Computed values

Calculations on C15 CaPt2 with r2SCAN (remark: without LO-TO splitting) yield a highest-frequency Γ mode without LO–TO splitting of 222 cm-1.